First-principles data

europium-doped HfO2 in the polar Pca2_1 phase, Eu on 6.25% of cation sites with compensating V_O on 1.56% of O sites, fully relaxed, single Hf30Eu2O63 SQS
functional: LDA
mean static k value at fixed strain: 21.5
static relative permittivity εr along the long axis a at constant strain: 19.1
low-frequency dielectric constant along [010], clamped cell: 23.2
low-frequency dielectric constant along [001], the polar axis, at constant strain: 22.1

P21/c monoclinic phase of ZrO2 with Al dopants on 12.5% of cation sites and Nb co-dopants on 12.5%, fully relaxed, single Zr24Al4Nb4O64 SQS
functional: PBEsol
mean static k value at fixed strain: 21.8
minimum principal static dielectric constant (clamped, constant strain): 18.0
intermediate principal static dielectric constant (strain-clamped): 22.8
largest principal low-frequency dielectric constant, clamped (fixed strain): 24.7

polar orthorhombic (Pca21) Hf0.5Zr0.5O2 with Ge on 3.12% of the cation sites and uncompensated vacancies on 1.56% of the O sites, stress-free, one quasi-random Zr16Hf15GeO63 cell
functional: HSE06
remark: not checked against measurements
mean static k value at fixed strain: 23.1
⟨ε∞⟩: 4.58
static relative permittivity εr along the long axis a at constant strain: 20.9
low-frequency dielectric constant along [010], clamped cell: 24.2
low-frequency dielectric constant along [001], the polar axis, at constant strain: 24.3

(In, Sb) co-doped anatase TiO2 (2 In_Ti + 2 Sb_Ti in 8 f.u.), lowest-energy configuration in the search, zero-stress geometry, symmetry P2221, a ≤ b along the parent anatase axes, single-domain crystal at constant strain, 0 K
functional: PBEsol
remark: the same calculation in r2SCAN+rVV10 missed its lab check
avg. static dielectric constant κ: 20.3
static dielectric constant ε0 in the a direction: 21.6
static relative permittivity along the b axis: 21.6
εc(0): 17.6